At the r2SCAN+rVV10 level, a surface Ru atom (bonded to 9 Ru, and to 2 C and Cr of the adsorbate; 0.1 Å above the adsorbate-free surface's top heavy atom; one of 2 alike) beside reacted Cr(CO)6 (split into C4CrO4 (on Ru) and 2 × CO (on Ru)) on bare Ru(0001) (coverage 0.99 per nm²) (remark: other products may be lower) shows a smallest bonded Ru–Ru distance of 2.64 Å, a longest Ru–Ru bond of 2.79 Å, a min. Ru-C bond length (C in adsorbate) of 2.08 Å, a longest Ru–C(ads) bond length of 2.28 Å and a Ru–Cr(ads) bond length of 2.72 Å.